crystal & system & method & remark & bond length N-H (q = 0) [angstrom] & harmonic ν(N-H) at charge state 0 [cm⁻¹] & fundamental N-H stretch frequency (anharmonic), charge state 0 [cm⁻¹] & harmonic N–D stretching frequency, charge state 0 [cm⁻¹] & anharmonic fundamental N–²H stretch wavenumber, charge state 0 [cm⁻¹] \\
\hline
NH$_2$ added to a Si dangling bond backed by two N and one O, near the interface between Si$_2$N$_2$O and the (001) face of Si & a-Si$_2$N$_2$O side of interface 2, d = 3.4 Å & r2SCAN & one site in one model; the passivant also bonds to other atoms; this method missed its lab check & 1.026 & 3341 & 3170 & 2441 & 2350 \\